Q: What does PET-MAD-S 1.6+D3(BJ) (machine-learned potential) give for tetragonal ZnMgRb$_{2}$F$_{6}$ in P4/mmm?
A: The lowest zone-centre optic mode frequency (negative when imaginary) is 99.77 cm^-1.

Task: estimate the PET-MAD-S 1.6 (machine-learned potential) result for a sheet of SnGeO4 (+1.6% uniaxial strain along a shortest lattice vector).
Answer: lowest zone-centre optic mode frequency (negative when imaginary) 126.1 cm^-1

Task: estimate the GGA-PBE result for cubic tin disulfide in Fd-3m (biaxially strained by +1% in the (001) plane).
Answer: lowest zone-centre optic mode frequency (negative when imaginary) 59.42 cm^-1

Task: estimate the GGA-PBE result for cubic PtNbTi$_{2}$ in Fm-3m.
Answer: lowest zone-centre optic mode frequency (negative when imaginary) 159.4 cm^-1

Task: estimate the GGA-PBEsol result for monoclinic AlGaB$_{2}$N$_{4}$ in Cm (uniaxial strain ∥ [001]: +3%, transverse dimensions constant).
Answer: lowest zone-centre optic mode frequency (negative when imaginary) 188.9 cm^-1, direction-averaged optical dielectric constant 5.256 and isotropically averaged refractive index n(λ → ∞) 2.293

Q: What does LDA give for rock-salt ZrC in Fm-3m (+3% uniaxial strain along [001])?
A: The lowest zone-centre optic mode frequency (negative when imaginary) is 361.9 cm^-1.

Q: What does GGA-PBEsol give for cubic Sn$_{2}$Ir in Fm-3m?
A: The lowest zone-centre optic mode frequency (negative when imaginary) is 145.9 cm^-1.

Task: estimate the PET-MAD-S 1.6+D3(BJ) (machine-learned potential) result for monoclinic In$_{3}$GaSc$_{2}$N$_{6}$ in Cm.
Answer: lowest zone-centre optic mode frequency (negative when imaginary) 69.05 cm^-1